Simulation summary

| Crystal | System | Functional | Remark | Result |
|---|---|---|---|---|
| bare GaN (10-10) substrate | Cl atom (in CH3AlCl; bonded to Al, and to Ga of the surface) of reacted AlMe2Cl (split into CH3AlCl (on Ga and N) and CH3 (on Ga)), areal coverage of 1.01 per square nanometer | PBEsol ΔSCF on r²SCAN+rVV10 geometries | its lab check passed, but had no case like this; other products may be lower | E_B(Cl 2p3/2) (adsorbate-free surface E_vac = 0, calibrated to one experimental line) 204.47 eV |
| amorphous Al2O3 layer between (110)-oriented molybdenum electrodes with an additional 6.2 oxygen atoms per square nanometre | added Al atom (bonded to 3 O at 1.84 to 1.90 Å and 1 Mo at 2.75 Å; 1.0 Å outside the electrode's outer plane) at Al on Mo's site (1.0 Å outside the electrode's outer plane) in a stack | LAK ΔSCF on r²SCAN geometries | atoms' shifts narrowly missed their lab check; one small model of the interface; the stack has a lower, rebuilt form; the oxide's binding energies are probably too high | Fermi-level-referenced Al 2p binding energy (calibrated with one measured line) 73.84 eV |
| amorphous In-Ga-Zn oxide (In:Ga:Zn = 3:1:1) | Zn atom (bonded to 4 O; 2.85 Å from the defect) at an O vacancy with one H 2.7 Å away (charge -1; as H on metal; the missing O was bonded to 4 In; the metals nearest to the vacant site are In at 1.9 Å, In at 2.3 Å, In at 2.6 Å, In at 2.7 Å and In at 2.8 Å) | LAK on r²SCAN geometries | such values missed their lab check; a learned potential made the glass; it may ionize in a larger cell; metals trap two of the electrons, and in HSE06 such forms are almost never as stable as charge +1 | C_Q (e²qQ/h) of ⁶⁷Zn -24.3 MHz |
| In-Ga-O in the amorphous phase (In:Ga at. ratio 2:1) | O atom (bonded to 2 In and 1 Ga; 3.71 Å from the defect) at interstitial H (charge -1; as H on metal; nearest metals In at 1.9 Å, In at 1.9 Å, Ga at 2.3 Å, In at 3.2 Å and Ga at 3.3 Å) | r2SCAN | such values missed their lab check; a learned potential made the glass; usually not the lowest form at this charge | ¹⁷O quadrupole coupling constant (C_Q) 4.38 MHz; quadrupole asymmetry parameter η 0.49 |